Calculated properties

F–Si(100)(2×1) with one Si–F bond per dimer atom, N atom (in C9H17HfN2; bonded to 2 C and Hf; one of 2 alike) of reacted HfCp(NMe2)3 (split into C9H17FHfN2 (with F from the slab, with no bond to the surface) and C2H6N (on Si)), coverage 0.85 × 10¹⁴ cm⁻² by HSE06 ΔSCF on r2SCAN+rVV10 geometries (remark: not checked against measurements; other products may be lower) -> nitrogen 1s core-electron binding-energy shift relative to N bonded to 2 C and Hf in gaseous HfCp(NMe2)3, averaged over 3 such atoms 0.60 eV
gas-phase reaction SnCl₂F₂ + HF → SnClF₃ + HCl by ωB97X-D3(BJ) -> Sn-F bond length in the first product (bond formed by the reaction) 1.88 Å, Mayer bond order of the new Sn-F bond in the first product 0.90, first product's Hirshfeld charge on tin 0.86 e, newly formed H–Cl bond distance in product 2 1.28 Å, Mayer bond index for the H-Cl bond formed in the second product 0.99
reaction Ir(Me-amd)(CO)2* → Ir(Me-amd)(CO)* + CO* on Ir(111) precovered with 15.5 Zn per nm², 1.61 nm² cell, Me-amd: N,N'-dimethylacetamidinate by optB88-vdW//rev-vdW-DF2 (remark: the same calculation in rev-vdW-DF2 missed its lab check on clean surfaces' barriers) -> intrinsic activation energy of the surface step, from the adsorbed reactant 1.13 eV, apparent activation barrier, referenced to the gas-phase reactant -0.29 eV, TS energy shift, covered minus clean surface, gas-referenced 2.92 eV
amorphous In-Zn oxide (In:Zn = 1:1), O atom (bonded to 2 In and 2 Zn; 3.14 Å from the defect) at an O vacancy holding two H (charge 0; as two H on metals; the missing O was bonded to 3 In; nearest metals In at 1.9 Å, In at 2.3 Å, In at 2.4 Å, Zn at 3.2 Å and Zn at 3.3 Å) by r2SCAN meta-GGA (remark: not checked against measurements; a learned potential made the glass; includes a lasting rearrangement of the glass; with the core hole its sign may differ) -> O 1s XPS binding energy shift (initial-state approximation) referenced to the mean of all O sites in the defect-free film 0.24 eV, initial-state oxygen 1s core-electron binding energy minus that of the same atom without the defect -0.20 eV
silylation Pt(acac)2 + SiHCl₃ → Pt(SiCl₃)(acac) + acacH in the gas phase, Hacac: acetylacetone (enol), acac: acetylacetonate by PW6B95-D3(BJ)//ωB97X-D3(BJ) (remark: not checked against measurements) -> singlet TS enthalpy at 298 K with respect to the isolated reactants (step 1 of 2) 104.3 kJ/mol
unpassivated Ge(100) reconstructed into asymmetric dimers with p(2×2) periodicity, band of the C-C stretch of CH3 bonded to C (mixed with the N-C stretch of CH3 bonded to N; the 2nd highest in wavenumber of 3 such; 2 modes per cell) at the reacting site after the step Hf(NEtMe)4 → Hf(NEtMe)3* + NEtMe*, slab model with a cell area of 1.3 nm² by r2SCAN+rVV10 (remark: the product may have lower forms) -> intensity-weighted mean harmonic frequency 1046 cm⁻¹
monoclinic indium gallium zinc oxide (InGaZnO₄) (space group No. 10), Fᵢ–W(In), with an ordered cation distribution, In sublattice site surrounded by 6 O at 2.19 Å on average, net spin moment 0 μB when the charge is +2 and 1 μB when it is +1, in a metastable geometry when it is +1 by HSE06 hybrid DFT -> ε(2+/+) − E_v 2.35 eV, E_c − ε(2+/+) 0.67 eV
C2/m β-Ga₂O₃ with 8.33% Pb-for-Ga substitution (3.2×10²¹ dopants per cm³), periodically repeated neutral dopants, site with 6 O neighbors and point symmetry m, r2SCAN lattice constants of the pristine host, no SOC by r2SCAN meta-GGA (remark: not checked against measurements; its carriers are neither clearly free nor bound) -> theoretical mean energy of the minority-spin in-gap impurity band above the valence band maximum 2.86 eV, theoretical lower edge of the spin-down (minority) in-gap impurity band relative to E_V 2.05 eV, theoretical energy above E_v of the top of the minority-spin impurity band in the band gap 3.10 eV, band filling of the minority-spin impurity states in the gap 8 %, Pb site-projected character of the minority-spin impurity band (IB) within the bandgap 38 %, in-gap IB weight on the NN atoms of Pb (minority spin, ↓) 49 %